r2SCAN+D3(BJ) run on K3Ag3Sb2 in R-3m finished: mean atomic volume = 30.0 A^3/atom
PET-OMat-S (machine-learned potential) run on IrPtGe in F4̄3m, no. 216 finished: mean atomic volume = 16.4 A^3/atom